Computed values

Sm2LuO4I in Cmcm by GGA-PBE → crystallographic density D_x 7.39 g cm⁻³, energy relative to competing phases 41 meV per atom